Calculated properties

Calculations on a carbon dopant on an oxygen site neighboring a gallium dopant on a zirconium site in monoclinic zirconium oxide (space group P2₁/c) (charge +2, spin 1/2, on the O site with 3 Zr at a mean 2.09 Å, about C1 symmetry, nucleus: O with 1 C at 1.34 Å and 2 Zr at 2.10 to 2.40 Å, 1.34 Å from the atom with the most spin) with DFT-HSE06 yield a p-projected spin magnetization within the atom's PAW sphere of 0.081 electrons. With DFT-HSE06, we obtain for an iron dopant on a gallium site neighboring a tin dopant on a gallium site in monoclinic gallia (charge +1, spin 5/2, on the Ga site with 6 O at a mean 2.00 Å and the Ga site with 6 O at a mean 2.00 Å, about C1 symmetry, nucleus: O with 3 Ga at 1.87 to 2.08 Å and 1 Fe at 2.12 Å, 2.12 Å from the atom with the most spin) a p-projected spin magnetization within the atom's PAW sphere of 0.058 electrons. With DFT-HSE06, we obtain for a lutetium dopant on a hafnium site neighboring a lutetium dopant on a hafnium site in monoclinic hafnium dioxide (charge -1, spin 1/2, about C1 symmetry, nucleus: O with 2 Hf at 2.00 to 2.09 Å and 1 Lu at 2.16 Å, 2.81 Å from the atom with the most spin) (remark: this charge is never the stable one) a p-projected spin magnetization within the atom's PAW sphere of 0.024 electrons. With DFT-HSE06, we obtain for a tin dopant on a silicon site neighboring a zirconium dopant on a silicon site in low quartz (silicon dioxide) (charge +1, spin 1/2, about C1 symmetry, nucleus: O with 1 Sn at 2.01 Å and 1 Zr at 2.33 Å, with the most spin) a p-projected spin magnetization within the atom's PAW sphere of 0.736 electrons. Calculations on a magnesium dopant on a hafnium site neighboring an oxygen vacancy in ordered Hf₀.₅Zr₀.₅O₂ (space group Pc) (polar orthorhombic phase, Hf and Zr in alternate (001) planes, charge -1, spin 1/2, on the O site with 2 Hf and 1 Zr at a mean 2.11 Å, about C1 symmetry, nucleus: O with 1 Hf at 2.07 Å and 2 Zr at 2.07 to 2.17 Å, 4.21 Å from the atom with the most spin) with DFT-HSE06 yield a p-projected spin magnetization within the atom's PAW sphere of 0.008 electrons. Calculations on La on Al's site next to Zr on Al's site in alpha-Al2O3 (space group R-3c) (charge +2, spin 1/2, about C1 symmetry, nucleus: O with 4 Al at 1.83 to 1.97 Å, 2.73 Å from the atom with the most spin) with DFT-HSE06 yield a p-projected spin magnetization within the atom's PAW sphere of 0.023 electrons. Calculations on a gallium dopant on a tin site neighboring a nitrogen dopant on an oxygen site in rutile stannic oxide (charge -1, spin 1/2, about C2v symmetry, nucleus: N with 1 Ga at 2.03 Å and 2 Sn at 2.11 Å, part of the defect and with the most spin) with DFT-HSE06 yield a p-projected spin magnetization within the atom's PAW sphere of 0.591 electrons. With DFT-HSE06, we obtain for an iridium dopant on a titanium site in rutile titania (charge +2, spin 3/2, about D2h symmetry, nucleus: O with 1 Ir at 1.94 Å and 2 Ti at 2.01 to 2.02 Å, 1.94 Å from the atom with the most spin, mean of 2 alike) a p-projected spin magnetization within the atom's PAW sphere of 0.071 electrons.